Be2Mn2Al3Ir5Se16 in P2/m, (011) surface by r2SCAN (remark: perhaps lowered by a distortion) => surface energy 0.77 J/m2